Simulation summary

| Formula | Space group | System | Theory | Remark | Result |
|---|---|---|---|---|---|
| reaction Ir(MeCp)(cod)* → Ir(MeCp)* + cod* on Ir(211) precovered with 7.7 CO per nm² | - | 1.82 nm² cell, cod: 1,5-cyclooctadiene | harmonic transition-state theory on RPBE//rev-vdW-DF2 | a lower path may have been missed; DFT didn't follow the whole path; may be too fast, as any rise to the separated fragments isn't counted; the reactant is unbound in this method, so this means little | lg(k_fwd/s⁻¹) at 200 °C -24.6; lg(k_fwd/s⁻¹) at 300 °C -18.2; lg(k_fwd/s⁻¹) at 400 °C -13.6 |
| atomic N on OH-terminated amorphous Ta₂O₅ (4.7 OH nm⁻²) | - | 0.79/nm² coverage | r²SCAN+rVV10 | one small patch, and a learned potential made the glass; the surface is metastable, as it has a lower form; a bond of the surface opens | adsorption-induced deformation energy of the surface 3.44 eV; E_int between the deformed adsorbate and surface -4.96 eV; E_c^nl contribution to E_ads -0.11 eV; change in vibrational zero-point energy (ZPE) due to adsorption 0.12 eV; highest harmonic wavenumber of the adsorbate 1258 cm-1 |
| wurtzite AlN | P63mc | Li on Al's site next to Ti on Al's site, charge +1, spin 1, about C1 symmetry, nucleus: Al with 4 N at 1.87 to 1.89 Å, 4.61 Å from the atom with the most spin | HSE06 | the ground state is unsure; the isotropic part lacks core polarization | ²⁷Al Fermi contact coupling A_iso -13.7 MHz; ²⁷Al dipolar hyperfine coupling b (A_∥ = a_iso + 2b) 0.65 MHz |
| GaN | - | pair made of a Fe atom occupying a Ga lattice site and a Li atom occupying a Ga lattice site (Fe(Ga)–Li(Ga)), charge -1, spin 3, about Cs symmetry, nucleus: Li with 3 N at 1.96 to 2.00 Å, part of the defect, 3.21 Å from the atom with the most spin | r²SCAN on HSE06 geometries | a state with opposed spins is lower; not HSE06's ground state | ⁷Li isotropic hyperfine coupling constant -0.44 MHz; anisotropic ⁷Li hyperfine constant b (A∥ = a + 2b) -0.64 MHz; quadrupole coupling constant χ(⁷Li) -0.35 MHz; Voronoi atomic spin population ρ 0.031 electrons |
| Si dangling bond back-bonded to three N atoms near the interface of Si₃N₄ on the polar faces of Al₀.₂₅Ga₀.₇₅N | - | 1.0 Å into the amorphous Si3N4 from interface 2, the N face, (000-1), of Al0.25Ga0.75N against Si3N4, total charge 0, reaction: Si-H + H′2 → Si-H′ + HH′ | RPBE + transition-state theory with a kT/h prefactor | one path at one site in one model; not checked against measurements | lg(k_f/s⁻¹), ZPE-corrected, at 125 °C -6.8; lg(k_f/s⁻¹), ZPE-corrected, at 400 °C 1.5; common logarithm of the zero-point-corrected back-reaction rate in s⁻¹ at 125 °C -16.2; common logarithm of the zero-point-corrected back-reaction rate in s⁻¹ at 400 °C -4.1 |
| perovskite (SrHfO₃)_8 cell with Mg occupying 1 and W occupying 1 of the Hf positions | - | most stable configuration found, fully relaxed (zero stress), space group P-1, a ≤ b ≤ c in pseudocubic setting, single domain, clamped, 0 K | r²SCAN+rVV10 with PBEsol's Born charges and ε∞ | not checked against measurements | a-axis large-signal dielectric constant κ for a ±1 MV/cm field swing 38.4; induced polarization P_ind (1 MV/cm, E ∥ a) 3.31 μC/cm²; energy-storage density W at E = 1 MV/cm (E ∥ a) 1.64 J/cm³ |
| Mo₂N | I4₁/amd, #141 | Fe atom occupying a N lattice site (Fe(N)) | PBEsol on r²SCAN geometries | not checked against measurements; the host's order may not be its lowest; the perfect host can distort, which makes this less sure | solution energy of Fe relative to bulk Fe and N₂ 4.55 eV |
| HfZrO4 | Pc | F on O's site next to Sc on Hf's site, an ordered alloy, in its lowest form at each charge | HSE06 | the supercell may bias an open shell's anisotropy; not checked against measurements | minimum principal component of the elastic dipole tensor, charge state -1, Fermi level at the valence band maximum (positive for expansion) -0.5 eV; intermediate principal value of the force dipole tensor (elastic dipole, positive for dilation of the crystal) in the -1 charge state, E_F at the valence band top 6.3 eV; most positive principal value of the elastic dipole tensor for charge state -1, Fermi level pinned at the VBM (positive for an expansive defect) 7.0 eV |